Q: What does HSE06 give for ordered Sc$_{0.25}$Ga$_{0.5}$Al$_{0.25}$N (space group P3m1, no. 156) (-1.5% (0001) biaxial strain)?
A: The computed minimum vertical band gap is 3.805 eV.

Task: estimate the r2SCAN result for Ni$_{7}$Hg (space group Fm$\bar{3}$m, no. 225).
Answer: V/N 11.7 A^3/atom

Task: estimate the HSEsol result for BaPtZn$_{2}$Si (space group I4mm, no. 107) (keeping the BaPtZn$_{2}$Ge lattice).
Answer: average DOS within approximately ±0.2 eV of the Fermi level 0.340 states/eV per atom

Task: estimate the LDA result for L12 TiIr$_{3}$.
Answer: frequency of the lowest Γ-point optical mode (negative values denote imaginary frequencies) 135.5 1/cm

Task: estimate the r²SCAN+SOC result for BeZnSi$_{2}$Sb$_{3}$P (space group P1, no. 1).
Answer: computed bandgap 0.77 eV

Task: estimate the PBEsol result for cesium tantalate (space group Cmmm, no. 65) (remark: doubtful).
Answer: hole eff. mass (directional harmonic avg.) 1.940 m₀

Task: estimate the mBEEF result for Sr$_{2}$CaRuO$_{6}$ (space group I4/m, no. 87).
Answer: V/N 13.9 A^3/atom

Task: estimate the PBEsol result for LaAl4 (space group I4/mmm).
Answer: bulk modulus B$_{0}$ 75 GPa

Task: estimate the PET-MAD-S 1.6 (machine-learned potential) result for LaScP$_{2}$ (space group P4/mmm, no. 123).
Answer: frequency of the lowest Γ-point optical mode (negative values denote imaginary frequencies) 33.27 1/cm

Q: What does HISS give for Hf$_{2}$V$_{2}$CN$_{3}$ (space group Cmmm, no. 65)?
A: The average DOS within approximately ±0.2 eV of the Fermi level is 0.126 states/eV per atom.

Task: estimate the r2SCAN result for ordered Ba$_{0.5}$Sr$_{0.5}$CaOTe (space group P3m1, no. 156).
Answer: computed bandgap 2.36 eV

Task: estimate the HSE06 result for Hg$_{2}$Cd$_{4}$S$_{3}$Se$_{3}$ (space group P3m1, no. 156) (keeping the Hg$_{2}$Zn$_{4}$S$_{3}$Se$_{3}$ lattice).
Answer: computed bandgap 1.21 eV

Task: estimate the PET-OMAD-S (machine-learned potential) result for CdSbAs (space group P3m1, no. 156).
Answer: G$_{H}$ 15.82 GPa, isotropic Young's modulus in the Voigt–Reuss–Hill (VRH) scheme 42.07 GPa, elastic tensor component C$_{11}$ 69.88 GPa, elastic tensor component C$_{12}$ 24.74 GPa, elastic tensor component C$_{13}$ 33.25 GPa and elastic tensor component C$_{33}$ 50.76 GPa

Q: What does HSE06 give for CsCl-type IrAl ([001] axis strained by -2.25%, remaining dimensions unchanged) (remark: without LO-TO splitting)?
A: The highest phonon wavenumber at q = 0 (without LO–TO splitting) is 309 1/cm.

Task: estimate the PBEsol result for KTlPb$_{2}$Cl$_{6}$ (space group R3, no. 146) (remark: without LO-TO splitting).
Answer: highest phonon wavenumber at q = 0 (without LO–TO splitting) 234 1/cm

Task: estimate the vdW-DF2 result for NaLiMgSe$_{2}$ (space group P3m1, no. 156).
Answer: formation enthalpy -1.43 eV/atom